| crystal | case | functional | remark | result |
|---|---|---|---|---|
| α-cristobalite SiO2(101) with 4.9 Q³ silanols/nm² | surface O atom (bonded to H and Si, and to Hf of the adsorbate; level with the adsorbate-free surface's top heavy atom) beside reacted Hf(OiPr)4 (turned into C12H29HfO4 (with H from the slab, on O)), coverage 0.61 × 10¹⁴ cm⁻² | r²SCAN on r²SCAN+rVV10 geometries | other products may be lower | ground-state q_Bader(O) -1.46 e; Bader charge on core-ionised O, counting the hole's positive charge -0.87 e |
| low-density amorphous InGaZnO4 (4.75 g/cm³) | Zn atom (bonded to 4 O; 3.26 Å from the defect) at an O vacancy (charge 0; the missing O was bonded to 1 In and 2 Ga; nearest metals Ga at 1.5 Å, In at 1.9 Å, Ga at 2.7 Å, Zn at 3.2 Å and Zn at 3.3 Å) | r2SCAN | such values missed their lab check; a learned potential made the glass | electric quadrupole interaction constant C_Q(⁶⁷Zn) 22.1 MHz; asymmetry parameter η of the electric field gradient tensor 0.75 |